First-principles data

pyridine adsorbed on amorphous SiO2 with 4.1 Si-CH3 per nm², coverage 0.69 per nm², intact by rev-vdW-DF2//r2SCAN+rVV10 (remark: not checked against measurements; one small patch, and a learned potential made the glass) -> adsorption energy, defined as E(adsorbate/surface) − E(surface) − E(free adsorbate) -0.55 eV